With DFT (r2SCAN), we obtain for vacancy-mediated migration of Pt in tetragonal IrO$_2$ (iridium oxide) (P4$_2$/mnm, tetragonal) (substitutional on the Ir site, paired with an Ir vacancy, chemical potentials limited by the elemental phases or spontaneous vacancy formation, competing compounds neglected) (remark: this method missed its lab check; a structure wasn't relaxed in its final electronic state; diffusion in real samples may be far faster) a Q with thermal equilibrium vacancies (Ir-rich limit) of 8.70 eV and a Q with thermal equilibrium vacancies (O-rich limit) of 5.84 eV.

Calculations on SiH$_2$I$_2$* → SiH$_2$I* + I* on Co/Si-terminated CoSi(100) with 0.6 iPr-dad per nm² (1.56 nm² cell, iPr-dad: 1,4-diisopropyl-1,4-diazabutadiene) with harmonic transition-state theory on r²SCAN+rVV10//rev-vdW-DF2 (remark: the same calculation in rev-vdW-DF2 missed its lab check on clean surfaces' barriers; the slab's lower magnetic state isn't used) yield a log10 γ (reaction probability per gas-phase collision with the surface, no blocking by the layer, 300 °C) of 0.0.

Calculations on a foreign Ge atom on the (110) crystal face of cubic Mo (molybdenum) (Im-3m, cubic) (stepped (5 4 -1) surface without reconstruction, 11.5 Å terraces, steps parallel to [1-11], one step-edge Mo replaced by Ge every 8.1 Å along the step) with DFT-PBEsol yield a height relative to the unrelaxed step edge of -0.06 Å, a lateral distance from the unrelaxed step edge (positive towards the lower terrace) of -0.04 Å and a d$_{min}$(Ge-Mo) of 2.68 Å.

With r²SCAN+rVV10, we obtain for P (Cmce) (black-phosphorus-type structure, axes a < c < b, in tension along [010], other stresses relaxed) a true stress at 1% tensile strain of 0.46 GPa, a true stress at 2.5% tensile strain of 0.99 GPa and a true stress at 5% tensile strain of 1.61 GPa.

With RPBE, we obtain for orthorhombic HfSi$_2$ (hafnium disilicide) (Cmcm, orthorhombic) (C49 structure with c < a < b, stretched along [100], all other stresses fully relaxed) (remark: past the first instability in r2SCAN) a true stress at 25% tensile strain of 19.4 GPa.

With DFT (r2SCAN), we obtain for substitutional Al at a Si site of the coincidence interface joining Si-terminated CoSi$_2$(111) to N-terminated wurtzite AlN(000-1) (on the most open Si position, 1 solute per 1.10 nm², 9:13 surface-cell ratio, 13.9° in-plane rotation, AlN under 0.7% and 0.7% strain) (remark: not checked against measurements; an idealized interface, with no sites tried inside the AlN) an energy change on moving the solute from a substitutional site in bulk CoSi$_2$ to the segregation site of -0.38 eV.

Calculations on one lead atom on free-standing monolayer 1H-TaS$_2$ with oxygen in place of one sulfur of the upper face (activated state for permeation through the membrane) with rev-vdW-DF2 yield a distortion energy of the sheet of 5.96 eV.

With optB88-vdW//rev-vdW-DF2, we obtain for NH* → H* + N* on Al-terminated Ni$_2$Al$_3$(10-11) (remark: the same calculation in rev-vdW-DF2 missed its lab check) an activation energy from the adsorbed reactant of 1.39 eV.

Calculations on the exit-channel complex of the gas-phase PtCl2(CO)2 + Al(C2H5)3 → Pt(C2H5)Cl(CO)2 + Al(C2H5)2Cl ligand exchange (singlet spin state) with ωB97X-D3(BJ) yield an entropy change from the isolated reactants at 298 K and 1 bar of -186.4 J/(mol K), a d(Cl–Al) of the additional bond between the reactants of 2.38 Å, a Cl–Al Mayer BO (additional inter-reactant bond) of 0.51 and a net charge of the first reactant fragment from Hirshfeld population analysis of 0.14 e.

With r²SCAN+rVV10//rev-vdW-DF2, we obtain for the reaction C6H6* → cyclo[CCHCHCHCHCH]* + H* on Ru/Si-terminated CsCl-type RuSi(110) precovered with 14.4 Si per nm² (simulation cell of 0.97 nm² in the surface plane) (remark: the same calculation in rev-vdW-DF2 missed its lab check on clean surfaces' barriers; the surface itself rearranges) a transition-state energy relative to the separately adsorbed products of 1.36 eV.

Calculations on the Ta$_{Zr}$–O$_{i}$ pair in monoclinic zirconia (charge 0, spin 1/2, about C1 symmetry, nucleus: Zr with 7 O at 2.06 to 2.30 Å, 3.12 Å from the atom with the most spin) with DD-PBE0 on HSE06 geometries (remark: this charge is never the stable one) yield a local spin population from Voronoi analysis of -0.008 electrons.

With RPBE//rev-vdW-DF2, we obtain for the reaction C2H2* → 2 CH* on Si-terminated ZrSi2(021) (axes c < a < b) (remark: not checked against measurements) a reaction energy for separately adsorbed reactants and products of -0.53 eV.

Calculations on GaAlAs2 (P-4m2) with Si on 6.25% of the As sites (1.4×10²¹ cm⁻³) (ordered alloy, periodic array of neutral dopants, at the undoped r2SCAN lattice, no spin-orbit coupling) with TASK on r²SCAN geometries (remark: not checked against measurements) yield a height of the zone-center valley above the bottom of the conduction band in the pure host of 0.159 eV, a dopant-induced change in the offset of the zone-center conduction valley from the band edge of 0.018 eV, an energy of the conduction valley at 0.94 of the way from Γ to M relative to the band edge in the undoped host of 0.352 eV and a shift on doping of the conduction valley located 0.94 of the way from Γ to M relative to the conduction band minimum of -0.063 eV.

Calculations on the Ca$_{Ga}$–Mn$_{Ga}$ pair in wurtzite gallium nitride (spin magnetic moments of 3 and 4 μB in charge states 0 and -1, respectively) with DD-r²SCAN yield a mass-weighted structural difference ΔQ = (Σ m$_i$ ΔR_i²)^½ between charge states 0 and -1 of 1.25 amu^½ Å and a ΔR$_{max}$ between charge states 0 and -1 of 0.15 Å.

With binary-encounter-Bethe (BEB) theory on G0W0 levels//ωB97X-D3(BJ), we obtain for gaseous c-C6H12 (name: cyclohexane) (remark: not checked against measurements) a total ionization cross section at an incident electron energy of 100 eV of 16.6 Å², a total ionization cross section at an incident electron energy of 200 eV of 13.0 Å², a total ionization cross section at an incident electron energy of 500 eV of 7.54 Å² and a total ionization cross section at an incident electron energy of 1000 eV of 4.55 Å².

Calculations on HCN on the Al/Ru-terminated (110) surface of RuAl with detailed balance with unit sticking on RPBE//rev-vdW-DF2 (remark: the same calculation in rev-vdW-DF2 missed its lab check on binding energies) yield a common logarithm of the desorption rate coefficient k$_{des}$ in s⁻¹ at 200 °C of 1.9, a common logarithm of the desorption rate coefficient k$_{des}$ in s⁻¹ at 300 °C of 4.6 and a common logarithm of the desorption rate coefficient k$_{des}$ in s⁻¹ at 400 °C of 6.4.

With PBEsol ΔSCF on HSE06 geometries, we obtain for an As atom (bonded to 2 Ga at 2.42 to 2.54 Å, 1 Al at 2.51 Å and 1 In at 2.62 Å; 1.5 Å from the defect's centre; 0.7 Å into the In0.5Ga0.5As from the interface) at an As dangling bond (backed by two Ga and one In) with added F (charge -2; 0.7 Å into the amorphous Al2O3 from the interface) in a stack of Al2O3 on In0.5Ga0.5As(110) (remark: atoms' shifts narrowly missed their lab check; one small model of the interface; the alloy is an ordered stand-in; the passivant doesn't stay bonded at the defect; the defect has rebonded away from its first site) a ΔE$_B$(As 3d) relative to the same atom in the defect-free system of -1.01 eV, a ΔE$_B$^initial(As 3d) vs. the same atom without the defect of -0.90 eV and a final-state (screening) contribution to the As 3d binding energy shift relative to the same atom in the defect-free structure of -0.11 eV.

Calculations on the reaction Sn* + 4 F* + THF(g) → Sn vacancy + SnF4(THF)(g) at a top Sn atom (originally bonded to 5 O and 1 F) on fluorinated rutile SnO$_2$(110) surface with F coverage of 9.3 nm⁻² (lateral cell area of 1.29 nm²) with rev-vdW-DF2//r²SCAN+rVV10 (remark: not checked against measurements; sensitive to the slab's thickness) yield an energy change of the overall reaction per etched atom of 3.71 eV.

Calculations on the point defect Au$_{Al}$ in α-alumina (charge -1, spin 1/2, about C1 symmetry, nucleus: Al with 6 O at 1.84 to 2.01 Å, 2.86 Å from the atom with the most spin) with PBEsol on HSE06 geometries yield a ²⁷Al C$_Q$ of 1.70 MHz and a local spin population from Voronoi analysis of -0.001 electrons.

Calculations on As on Ga's site next to a vacancy of Ga in zinc-blende GaAs (F-43m) (charge 0, spin 1/2, about C1 symmetry, nucleus: Ga with 4 As at 2.43 to 2.52 Å, 2.43 Å from the atom with the most spin) with PBEsol on HSE06 geometries (remark: probably depends on the cell's size; the isotropic part lacks core polarization) yield a Fermi contact term for ⁶⁹Ga of -15.0 MHz and a dipolar hyperfine coupling T(⁶⁹Ga) (A∥ = A$_{iso}$ + 2T) of 3.76 MHz.

Calculations on interstitial H in amorphous In-W oxide (In:W = 5:1) (165-atom sample no. 6) with DD-PBE0 + transition-state theory with r²SCAN prefactors (remark: a learned potential made the glass; the activation energy is too high, to judge by measurements on In-Ga-Zn oxides) yield a log₁₀(D / cm² s⁻¹) in charge state +1 at 100 °C of -20.0, a log₁₀(D / cm² s⁻¹) in charge state +1 at 200 °C of -15.7, a log₁₀(D / cm² s⁻¹) in charge state +1 at 300 °C of -13.0 and a log₁₀(D / cm² s⁻¹) in charge state +1 at 400 °C of -11.0.

With ωB97M-V/SMD//B3LYP-D4, we obtain for the aqueous cleavage of the Sn-O bond of SnF3-OSn(OH)3 (a cluster model of SnO2) by HF2⁻ (3 further explicit waters, etchant at 1 mol/L, a path on which the metal first binds the new group) (remark: this method missed its lab check; the metal has fewer neighbors than in many solids, so may react far more easily than its film; the metal may hold too few waters; ωB97M-V's barriers on metals are below measured ones; forms with a further bridge, which can be much lower, were left out) a gas-phase electronic energy component of the Gibbs free energy of activation at 25 °C of 162.8 kJ mol⁻¹, a ΔΔG‡_solv (continuum model, 25 °C) of -78.5 kJ mol⁻¹, a zero-point energy contribution to the Gibbs free energy of activation at 25 °C of -2.5 kJ mol⁻¹, a thermal enthalpy contribution to ΔG‡ at 25 °C of -1.4 kJ mol⁻¹ and a ΔG‡ − ΔH‡ at 25 °C (entropic term, −TΔS‡) of 1.2 kJ mol⁻¹.

With DFT (r2SCAN), we obtain for C on B's site next to Si on B's site in h-BN (P63/mmc) (at the measured lattice, charge 0) a mean Bader charge on 2 B atoms at 3.3 Å from the defect centre of 2.21 e, a mean Bader charge on 2 B atoms at 3.4 Å from the defect centre of 2.22 e, a mean Bader charge on 2 B atoms at 3.8 Å from the defect centre of 2.22 e and a net atomic charge from Bader analysis for one N atom 4.0 Å from the center of the defect of -2.22 e.

With DFT (r2SCAN), we obtain for Mn at the Σ3 (112)[1-10] symmetric tilt grain boundary in fcc Rh (substituting for Rh, 1.41 solute atoms per nm²) (remark: the solute's site lies off the boundary plane) a closest Mn-Rh approach of 2.64 Å, a Mn solute Bader net charge of 0.90 e, an additional expansion perpendicular to the boundary plane vs. the clean boundary of 0.00 Å and a Mn solute magnetic moment of 3.64 μ_B.